First-principles data

trigonal V2SSe3 (P3m1, #156) by optB86b-vdW → D(E) averaged from about 0.2 eV below to about 0.2 eV above EF 0.475 states/eV per atom, near-EF spin polarization -26.20 %, largest atomic spin magnetic moment 0.807 Bohr magnetons
PdCo5 (P-6m2), -2.4% biaxial strain in the (11-20) plane by LDA → D(E) averaged from about 0.2 eV below to about 0.2 eV above EF 0.924 states/eV per atom, near-EF spin polarization -60.62 %, largest atomic spin magnetic moment 1.672 Bohr magnetons
hcp Re (P6_3/mmc, #194), under biaxial strain of +0.75% in the (0001) plane by PBEsol → D(E) averaged from about 0.2 eV below to about 0.2 eV above EF 0.821 states/eV per atom, E_strain 4.085 meV atom⁻¹, average of the two in-plane principal stresses (tension taken as positive) 5.484 GPa
trigonal MnPdTe2 (P-3m1, #164), uniaxial strain ∥ [0001]: -1.5%, transverse dimensions constant by PBEsol → D(E) averaged from about 0.2 eV below to about 0.2 eV above EF 0.554 states/eV per atom, near-EF spin polarization 6.54 %, largest atomic spin magnetic moment 3.450 Bohr magnetons, E_strain 1.937 meV atom⁻¹, uniaxial tensile stress (negative in compression) -1.875 GPa
PtSn4 (Ccce) by rev-vdW-DF2 → D(E) averaged from about 0.2 eV below to about 0.2 eV above EF 0.336 states/eV per atom
BaAs2 (P6/mmm), on the lattice of BaSi2 by PBEsol → D(E) averaged from about 0.2 eV below to about 0.2 eV above EF 0.310 states/eV per atom
Mn2CoSn (F-43m) by PBEsol → D(E) averaged from about 0.2 eV below to about 0.2 eV above EF 1.392 states/eV per atom, mean magnitude of the group velocity on the Fermi surface 2.039 10⁵ m/s, near-EF spin polarization -55.11 %, largest atomic spin magnetic moment 2.969 Bohr magnetons
tetragonal BaZr3O6 (P4/mmm, #123) by PBE → D(E) averaged from about 0.2 eV below to about 0.2 eV above EF 0.532 states/eV per atom
rhombohedral Zr3CN (R3c, #161), under biaxial strain of +3.6% in the (0001) plane by LAK → D(E) averaged from about 0.2 eV below to about 0.2 eV above EF 0.777 states/eV per atom, E_strain 44.65 meV atom⁻¹, average of the two in-plane principal stresses (tension taken as positive) 12.52 GPa
Te (C2/m) by revTPSS (remark: doubtful) → D(E) averaged from about 0.2 eV below to about 0.2 eV above EF 0.116 states/eV per atom
tetragonal CoSn2 (I4/mcm, #140), (001)-plane biaxial strain: +3%, cell clamped out of plane by LDA → D(E) averaged from about 0.2 eV below to about 0.2 eV above EF 0.544 states/eV per atom
AuCu3-type YSn3 (Pm-3m) by PBEsol (remark: doubtful) → D(E) averaged from about 0.2 eV below to about 0.2 eV above EF 0.482 states/eV per atom
trigonal CrMoN2 (P-3m1, #164) by r2SCAN (remark: doubtful) → D(E) averaged from about 0.2 eV below to about 0.2 eV above EF 0.655 states/eV per atom, mean magnitude of the group velocity on the Fermi surface 4.538 10⁵ m/s
HfSnS2Se2, two-dimensional (2D) nanosheet, strained +1.6% along both in-plane axes by PW91 → D(E) averaged from about 0.2 eV below to about 0.2 eV above EF 0.105 states/eV per atom
trigonal HfTa2O6 (P-3m1, #164), fixed HfZr2O6 cell by PBE → D(E) averaged from about 0.2 eV below to about 0.2 eV above EF 0.470 states/eV per atom
rhombohedral Zr5CN4 (R-3m, #166) by LDA → D(E) averaged from about 0.2 eV below to about 0.2 eV above EF 0.303 states/eV per atom
Sc2VN3 (P-3m1), +1.2% uniaxial strain along [11-20] by LDA → D(E) averaged from about 0.2 eV below to about 0.2 eV above EF 0.278 states/eV per atom, E_strain 1.912 meV atom⁻¹, uniaxial tensile stress (negative in compression) 5.279 GPa
PdTaNbS6, two-dimensional (2D) nanosheet by PBEsol → D(E) averaged from about 0.2 eV below to about 0.2 eV above EF 0.154 states/eV per atom
cubic PdIn3 (Pm-3m, #221) by LAK (remark: doubtful) → D(E) averaged from about 0.2 eV below to about 0.2 eV above EF 0.351 states/eV per atom, mean magnitude of the group velocity on the Fermi surface 11.05 10⁵ m/s
Nb2Se5 (I4/mmm), at 6 GPa by GFN1-xTB (tight binding) → D(E) averaged from about 0.2 eV below to about 0.2 eV above EF 0.899 states/eV per atom
monoclinic Pd2Ni2AuIn5 (Pm, #6), under biaxial strain of +2% in the (001) plane by PBEsol (remark: doubtful) → D(E) averaged from about 0.2 eV below to about 0.2 eV above EF 0.417 states/eV per atom, E_strain 6.700 meV atom⁻¹
SrRu2As2 (I4/mmm) by r2SCAN → D(E) averaged from about 0.2 eV below to about 0.2 eV above EF 0.334 states/eV per atom
cubic CuAl3 (Pm-3m, #221) by PBE → D(E) averaged from about 0.2 eV below to about 0.2 eV above EF 0.354 states/eV per atom, mean magnitude of the group velocity on the Fermi surface 12.86 10⁵ m/s, ħω_p (directional average) 10.51 eV, mean ρ0 × λ over crystal directions 6.138 10⁻¹⁶ Ω m²
tetragonal YLuAl4C4 (P4/m, #83) by PBEsol → D(E) averaged from about 0.2 eV below to about 0.2 eV above EF 0.287 states/eV per atom